Computed values

| compound | symmetry | functional | number of 4d electrons per yttrium atom in filled states | normalized first moment of the occupied Y 4d projected density of states about E_F [eV] | number of 4d electrons per ruthenium atom in filled states | normalized first moment of the occupied Ru 4d projected density of states about E_F [eV] |
|---|---|---|---|---|---|---|
| Y2MgRu | P4/mmm | DFT (r2SCAN) | 2.2 | -1.78 | 7.5 | -1.93 |